At the RPBE at r²SCAN's lattice level, the Si_Hf–N_O center in ferroelectric orthorhombic HfO₂ (charge state +3, 3-fold coordinated O site, C1 symmetry) shows a ⟨d(N–O)⟩ over 2 O neighbors of the defect N of 1.475 Å and a ⟨d(Si–O)⟩ over 2 O neighbors of the defect Si of 1.724 Å. According to PBE0-D3(BJ)/SMD//B3LYP-D4, the aqueous oxidation of the Ge-Ge bond of Ge(OGeH3)2(GeH3)-GeH3 (a cluster model of germanium under its native oxide) by HO2⁻ (3 extra explicit H2O, [etchant] = 1 M, multistep oxidation pathway) (remark: this method missed its lab check; the change with temperature is unreliable; ωB97M-V's barriers for Ge and SiGe are far above those from measured etch rates) has a log10(k_Eyring/s⁻¹) per bond at 80 °C with 1 mol/L etchant of 2.0. At the ωB97M-V/C-PCM//B3LYP-D4 level, the aqueous oxidation of the Cd-Se bond of Cd(OH)(H2O)2-SeH (a cluster model of CdSe) by Br2 (3 further explicit waters, etchant at 1 mol/L, multistep oxidation) (remark: this method missed its lab check; the change with temperature is unreliable; rough, as its top isn't a saddle; the metal has fewer neighbors than in many solids, so may react far more easily than its film; the metal may hold too few waters; ωB97M-V's barriers on metals are below measured ones) shows a log10(k_Eyring/s⁻¹) per bond at 80 °C with 1 mol/L etchant of 11.3. At the RPBE//r²SCAN+rVV10 level, the reaction Mg* + 2 F* + 2 CH3OH(g) → Mg vacancy + Mg(OCH3)2(g) + 2 HF(g) at a top Mg atom (originally bonded to 5 F) on MgF₂ (110) surface (A = 1.58 nm² per surface cell) (remark: r2SCAN+rVV10 missed its lab check on which materials etch) shows an overall reaction energy, normalized per atom removed of 5.81 eV. At the r²SCAN+rVV10 level, the reaction Si-N + HBr → Si-Br + H-N of one molecule with one Si-N bond in amorphous SiBCN containing 8 atomic percent hydrogen (modeled as Si₂₈B₂₄N₅₄C₈H₁₀) (for one typical Si–N bond of length 1.67 Å, Si bound to 3 N and 1 C, departing N bound to 3 Si, Si–N–Si angles of 124° and 140° to this bond) (remark: the glass is a bond-switching model; this glass's gap and easiest reactions may be those of defects; the attacked bond doesn't fully break) shows a computed Eg (Γ point, TS) of 2.40 eV and a computed Γ-point band gap of the product supercell of 2.34 eV. At the RPBE level, Zn_3 on clean tetragonal W₂N(001) (β-Mo₂N structure) (lowest-lying isomer found, unreacted with the support) (remark: the same calculation in r2SCAN+rVV10 missed its lab check; the surface is metastable, as it has a lower form) shows a binding energy per atom relative to isolated adatoms (positive = bound) of -0.04 eV, a single-atom removal energy, referenced to an isolated adatom on the surface of 0.31 eV, an E_form per atom (vs. bulk metal) of -0.29 eV and a cluster binding energy per atom with respect to atoms in vacuum (> 0 if bound) of 1.03 eV. According to harmonic transition-state theory on r²SCAN+rVV10//rev-vdW-DF2, loss of one H atom from adsorbed AlHF to the surface, forming AlF* and H*, on Al-terminated NiAl(100) (remark: the same calculation in rev-vdW-DF2 missed its lab check on barriers) has a lg(k_fwd/s⁻¹) at 200 °C of 8.5, a lg(k_fwd/s⁻¹) at 300 °C of 9.3, a lg(k_fwd/s⁻¹) at 400 °C of 9.9 and a log10 of the reverse rate constant in s⁻¹ at 300 °C, per site at unit coverages of 7.1. At the DFT-r2SCAN level, W diffusion along the coincidence interface of Ru(0001) with Ti(0001) (surface cell ratio 16:13, misorientation 13.9°, Ti strain ε1 = 2.2%, ε2 = 2.2%) (remark: this method missed its lab check; an idealized interface; metastable, as the host can rebuild around the defect) shows an energy barrier for migration along [21̄1̄0] of the pair formed by W on a Ru site and a Ru vacancy of 1.90 eV, an energy barrier for migration along [011̄0] of the pair formed by W on a Ru site and a Ru vacancy of 1.90 eV, a W interstitial(cy) migration barrier along [21̄1̄0] of 3.18 eV and a W interstitial(cy) migration barrier along [011̄0] of 3.18 eV.